First-principles data

a free-standing (-111) film of 6 cation layers cut from monoclinic (P21/c) HfO2, bare, doped with 2 In for Hf and 1 O vacancy per 44 Å² cell, dopants in the outermost cation layer / one-shot HSE06 on r2SCAN+rVV10 orbitals and geometries (remark: the same calculation in r2SCAN+rVV10 missed its lab check) / segregation energy from the film's middle (negative if favorable): -0.921 eV per In